First-principles data

Calculations on Na3Mn2BiO6 (space group C2, no. 5) with DFT (PBEsol) yield a net magnetization of 0.0 μB per atom.
Calculations on BaMn2Si2 (space group I4/mmm) with r2SCAN-L yield a net magnetization of 0.0 μB per atom.
With LDA+U, we obtain for InNiGaF6 (space group P312, no. 149) a net magnetization of 0.2 μB per atom.
Calculations on MnFe4Al3 (space group P4/mmm, no. 123) (+1% uniaxial strain parallel to [001]) with HSE06 hybrid DFT yield a net magnetization of 1.9 μB per atom.